First-principles data

PET-MAD-S 1.6 (machine-learned potential) gives Au3In2 (R-3m) (remark: doubtful: it relaxed to a cell whose proportions differ from the given one's by over 8%) an E<sub>form</sub> of -0.15 eV atom⁻¹.
Measurements on MnAl (phase not stated) find a formation enthalpy of -43.4 kJ/mol, or -0.225 eV/atom. hybrid DFT (HSE06) gives manganese aluminum (Imma) (moments aligned ferromagnetically) (remark: doubtful: it includes the strain energy of another functional's geometry) an E<sub>form</sub> of 0.14 eV atom⁻¹.
SOGGA predicts that Fe7TlN2 (P4/mmm) has an E<sub>form</sub> of -0.07 eV atom⁻¹.
DFT (r2SCAN) predicts that HfCo4Al5 (P4/mmm) has an E<sub>form</sub> of -0.52 eV atom⁻¹.
PET-MAD-S 1.6 (machine-learned potential) gives Y4BSeS2 (Imma) (Imma order with 62% unlike pairs) an E<sub>form</sub> of -1.73 eV atom⁻¹.
DFT-LDA predicts that La2Ir3CuTl4 (P-4m2) (remark: doubtful: it includes the strain energy of another functional's geometry) has an E<sub>form</sub> of -0.07 eV atom⁻¹.
SOGGA predicts that the niobium selenide Nb<sub>2</sub>Se (P4/nmm) (remark: doubtful: it includes the strain energy of another functional's geometry) has an E<sub>form</sub> of -0.57 eV atom⁻¹.
DFT-LDA predicts that HgMoF6 (P63/mmc) (remark: doubtful: it includes the strain energy of another functional's geometry) has an E<sub>form</sub> of -2.31 eV atom⁻¹.
DFT (PBEsol) predicts that the magnesium mercury zinc selenide MgHg<sub>4</sub>Zn<sub>2</sub>Se<sub>7</sub> (Imm2) has an E<sub>form</sub> of -0.46 eV atom⁻¹.
AM05 predicts that C<sub>4</sub>F<sub>6</sub>I<sub>2</sub>Te (C2/c) (remark: doubtful: it includes the strain energy of another functional's geometry) has an E<sub>form</sub> of -0.68 eV atom⁻¹.
LAK predicts that the lead iridium oxide Pb<sub>2</sub>IrO<sub>4</sub> (I4/mmm) (remark: doubtful: it includes the strain energy of another functional's geometry) has an E<sub>form</sub> of -1.08 eV atom⁻¹.
hybrid DFT (HSE06) predicts that BaSrTe2O8 (P-3m1) has an E<sub>form</sub> of -1.72 eV atom⁻¹.